Calculated properties

Ni₆WMoTi₈ (I4/mmm) was studied in MACE-MPA-0 (machine-learned potential) (remark: without LO-TO splitting), where its ω_max(Γ) equals 280 1/cm.
ZnCd₂S₃ (Cc) was studied in PET-OMat-S (machine-learned potential), where its arithmetic mean of the Voigt and Reuss shear moduli equals 22.09 GPa, its Young's modulus (Voigt–Reuss–Hill average) equals 58.75 GPa, its Poisson's ratio (Voigt–Reuss–Hill average) equals 0.330, its isotropic aggregate V_P equals 4.417 km/s, its transverse sound velocity v_t of the polycrystalline aggregate equals 2.226 km/s and its Debye temperature from elastic constants equals 257.7 K.
Within LDA, BiKN₂ (Fd-3m) is found to have an electronic DOS in a window of about ±0.2 eV centered on the Fermi energy of 0.910 states/eV per atom.
Cs2KHSe2O8 (C2/m) was studied in WC (remark: doubtful: it includes the strain energy of another functional's geometry), where its E_form equals -1.11 eV per atom.
TlCs₂Cl₅ (I4mm) was studied in TM, where its median photon energy of the optical transitions equals 8.719 eV.
Within HSE06+D3(BJ), alpha-SeO₂ is found to have a calculated band gap E_g of 5.00 eV.
C₈H₁₄O₄ (P1) (under 1.5 GPa pressure) was studied in r2SCAN+D3(BJ) (remark: doubtful), where its m_h* (harmonic average over directions) equals 2.923 mₑ.
Within GGA-PBEsol, AuRu₉Fe₂ (P4/mmm) is found to have a magnetic moment of 0.08 μ_B/atom.
Ir8Ni (I4/mmm) (-1% biaxial strain in the (110) plane) was studied in GGA-PBEsol, where its calculated band gap E_g equals 0.00 eV.
HfLiRbF₆ (P312) was studied in PET-MAD-S 1.6 (machine-learned potential), where its cell volume per atom equals 17.0 Å³ per atom.
chalcopyrite CdGeAs2 (I-42d) (at 1 GPa) was studied in HSE12s, where its calculated band gap E_g equals 0.66 eV. As measured, CdGeAs2 (chalcopyrite, I-42d) at ambient pressure has a band gap of 0.55 eV.
AlGa₂InAs₄ (P-42m) was studied in GGA-PBEsol, where its bulk modulus B equals 66 GPa.
SnAu₂Ga₂ (P3m1) was studied in PET-MAD-S 1.6 (machine-learned potential), where its lowest zone-center optical phonon frequency (negative if imaginary) equals 60.24 1/cm.
In₃GaAs₃Bi (Cm) was studied in r²SCAN, where its crystal density equals 6.001 g/cm³, its mean nearest-neighbour distance equals 2.603 angstrom, its unit-cell parameter a equals 14.54 angstrom, its lattice constant b equals 4.342 angstrom, its unit-cell edge length c equals 7.548 angstrom and its β (conventional cell) equals 99.93 degrees.
Within HSE06+D3, SiH₄ (I-43m) (remark: doubtful: two programs disagree under rVV10) is found to have a unit-cell parameter a of 5.201 angstrom.
Within MS2, SnTl₂Cl₆ (Fm-3m) is found to have an electron band mass of 0.49 mₑ.
C₁₈H₁₀Cl₂P₂ (P2₁/c) was studied in HSE06+D3, where its electron band mass equals 2.88 mₑ.
Bi₂Sr₂O₂S₃ (C2/m) was studied in mBJ, where its calculated band gap E_g equals 2.17 eV.
Within GGA-PBEsol, L12 Pt₃V (under 1.5 GPa pressure) (remark: doubtful) is found to have a ⟨v_F⟩ of 2.515 10⁵ m/s.
Within G0W0+BSE, ramsdellite TiO₂ (biaxially strained by -1% in the (100) plane) is found to have a binding energy E_b of the lowest-energy direct exciton of 0.534 eV, a lowest dipole-allowed exciton energy of 3.763 eV and a real part of the complex refractive index at 589 nm with excitonic effects of 2.491. In experiments on unstrained TiO2 (phase not stated), the refractive index is 2.6 (at 1060 nm, 298 K). In experiments on unstrained TiO2 (rutile, P42/mnm), the exciton binding energy is 4 meV.
PbSn₄Se₅ (I4/m) was studied in PET-OMat-S (machine-learned potential), where its cell volume per atom equals 28.3 Å³ per atom.
Within GGA-PBEsol, NbO (P4/nmm) (remark: doubtful: the cell is unstable against strain in DFT) is found to have an elastic modulus C11 of 390.8 GPa, an elastic modulus C12 of 329.0 GPa, an elastic modulus C13 of 157.8 GPa, an elastic modulus C33 of 259.3 GPa and an elastic modulus C44 of -50.11 GPa.
Within HSE06, Sr₃N₂ (C2/m) is found to have a calculated band gap E_g of 1.60 eV.
ReLi₂Cl₆ (P-31m) was studied in r2SCAN+rVV10 (remark: not the ground state), where its cell volume per atom equals 21.4 Å³ per atom.
Within SCAN+rVV10, GaAsAl₄N₂P₄ (Cm) is found to have an electron band mass of 0.42 mₑ.
In₂Co₂Ir₂ZrHf (P-4m2) was studied in r²SCAN (remark: without LO-TO splitting), where its ω_max(Γ) equals 223 1/cm.
CoZn6Pd (P4/mmm) (at 5 GPa) was studied in LDA, where its electronic DOS in a window of about ±0.2 eV centered on the Fermi energy equals 0.491 states/eV per atom.
Within HSE06+D3(BJ), Te₂AsPCl₂ (Cm) (remark: without LO-TO splitting) is found to have an ω_max(Γ) of 351 1/cm.
Within optPBE-vdW, ScGe₂BiTe₅ (P3m1) is found to have a calculated E_g^dir of 0.749 eV.
W₂N₃Br₃ (Pm) was studied in r2SCAN+rVV10, where its cell volume per atom equals 18.9 Å³ per atom.
Within PET-OMat-S (machine-learned potential), CrFe2Si3 (Cmmm) is found to have a cell volume per atom of 13.3 Å³ per atom.
Within HSE06, AlB2-type TaB₂ (P6/mmm) (-1.5% uniaxial deformation along [0001]) is found to have an electronic DOS in a window of about ±0.2 eV centered on the Fermi energy of 0.272 states/eV per atom and a ⟨v_F⟩ of 10.62 10⁵ m/s.